{"compound": "low-density a-InGaZnO4 (ρ = 4.75 g/cm³)", "system": "In atom (neighbours O at 1.98, 2.03, 2.09 and 2.21 Å; nearest metal Zn at 2.91 Å; 2.33 Å from the defect) at an O vacancy (charge +1; the missing O was bonded to 2 In and 1 Ga; nearest metals Ga at 1.7 Å, In at 2.0 Å, In at 2.3 Å, Ga at 3.3 Å and Zn at 3.8 Å)", "method": "HSE06 on r2SCAN geometries", "remark": "a learned potential made the glass; this form is never the stable one in HSE06", "atomic s spin population ρ_s in the PAW sphere [electrons]": 0.003, "atomic p spin population (PAW sphere) [electrons]": 0.001, "n_d↑ − n_d↓ in the atom's PAW sphere [electrons]": 0.003}
{"compound": "Ti2CN", "space_group": "I41/amd", "system": "Ru on the N site (Ru_N), atomically ordered alloy", "method": "optB86b-vdW on r2SCAN geometries", "remark": "not checked against measurements", "Ru impurity formation energy, referenced to bulk Ru and N2 [eV]": 8.31}
{"compound": "gaseous Ir(allyl)(CO)2", "system": "name: (allyl)dicarbonyliridium", "method": "ωB97M-V//ωB97X-D3(BJ)", "iridium 5d content of the orbital vacated by vertical electron removal [%]": 80, "iridium 6s content of the orbital vacated by vertical electron removal [%]": 15, "rms radius of the hole orbital for vertical ionization [Å]": 1.3}
{"compound": "gaseous GaBr3(CO)⁻", "system": "doublet, anion of: tribromo(carbonyl)gallium", "method": "ωB97X-D3(BJ)", "smallest gallium–bromine internuclear separation (central atom to ligand) [Å]": 2.349, "largest Ga–Br separation between centre and ligand [Å]": 2.358, "R_Ga–C [Å]": 2.082, "smallest angle subtended at gallium by two bonded bromine atoms [°]": 109, "maximum bond angle θ(Br-Ga-Br) [°]": 110, "smallest Br–Ga–C valence angle [°]": 107}